## AgSbS2 (P2_1/m)
r2SCAN+rVV10 results
total magnetic moment per atom: 0.00 μ_B/atom

## NaCa2N (R-3m)
r²SCAN results
total magnetic moment per atom: 0.00 μ_B/atom

## KBaSb (F-43m)
r²SCAN results
total magnetic moment per atom: 0.00 μ_B/atom

## NbBeB (Pmma)
r²SCAN results
total magnetic moment per atom: 0.00 μ_B/atom

## NaI (Fm-3m)
r2SCAN+rVV10 results
total magnetic moment per atom: 0.00 μ_B/atom

## HfCu (P4/nmm)
PBEsol results
total magnetic moment per atom: 0.00 μ_B/atom

## Hf3ZnC2 (P-3m1)
PBE results
total magnetic moment per atom: 0.00 μ_B/atom

## La4H9 (P4/mmm)
r2SCAN+rVV10 results
total magnetic moment per atom: 0.00 μ_B/atom